Computed values

Zn4HgSe4Te (Imm2), -2.4% biaxial strain in the (001) plane; HSE06; calculated VBM–CBM gap 1.26 eV